First-principles data

formula & method & remark & result \\
\hline
CaBi$_{2}$/SiGe(100) Schottky junction & DFT (r2SCAN) & - & interfacial energy 0.21 J/m^2 \\
cubic BAs(111)B deposited on trigonal InSiTe$_{3}$(0001) & r²SCAN+rVV10 & - & interface separation energy 0.47 J/m^2; shortest interfacial contact distance 3.50 Å \\
Fd-3m ZrMo2(100) on P2/c YTaO4(001) & r²SCAN+rVV10 with HSE06 band edges & this method failed a lab check: a barrier's change between two metals on one substrate & electron barrier height 1.30 eV; hole barrier height 4.33 eV \\
R-3m Ba3V2O8(01-12) on Aem2 Bi2TeO5(100) & r²SCAN+rVV10 with HSE06 band edges & - & valence-band offset (film minus the substrate) -0.73 eV; conduction-band offset (film minus the substrate) 1.53 eV \\
orthorhombic Ag$_{2}$SO$_{4}$(011) deposited on tetragonal Ga$_{2}$AsP(100) [zincblende (110)] & r²SCAN+rVV10 & - & interface separation energy 1.39 J/m^2; shortest interfacial contact distance 1.98 Å; interfacial dipole energy -0.66 eV \\
hexagonal LaCu$_{2}$(0001) deposited on trigonal Zr$_{5}$Te$_{6}$(11$\bar{2}$0) & r²SCAN+rVV10 & - & interface separation energy 1.92 J/m^2; shortest interfacial contact distance 2.57 Å; contact potential difference Φ(film) − Φ(substrate) 0.57 eV \\
Bi$_{3}$Ir electrode on amorphous HfO$_{2}$ & DFT (r2SCAN) & a learned potential made the glass & workfunction of the detached gate metal 3.944 eV; unrelaxed W$_{ad}$ 0.184 J/m^2 \\
cubic BAs(110) deposited on cubic ZnGa$_{2}$O$_{4}$(110) & r²SCAN+rVV10 with HSE06 band edges & - & valence-band offset (film minus the substrate) 3.30 eV; conduction-band offset (film minus the substrate) 0.64 eV \\
WN/ZnO(000$\bar{1}$) Schottky junction & DFT (r2SCAN) & - & interfacial energy -1.24 J/m^2 \\
Sc$_{2}$Sb/Si(100) Schottky junction & r²SCAN with HSE06 band edges & this method failed its lab check & electron barrier height 0.10 eV; hole barrier height 1.02 eV \\
Ru on AlP(001) & r²SCAN with HSE06 band edges & this method failed a lab check: a barrier's change between two contacts on one III–V crystal; this method failed a lab check: a barrier's change between two nitrides or other such compounds on Si or Ge & electron barrier height 0.78 eV; hole barrier height 1.48 eV \\
TiSi/Ga$_{2}$AsSb(110) Schottky junction & r²SCAN with HSE06 band edges & this method failed a lab check: a barrier's change between two contacts on one III–V crystal; this method failed a lab check: a barrier's change between two nitrides or other such compounds on Si or Ge & electron barrier height 0.06 eV; hole barrier height 0.35 eV \\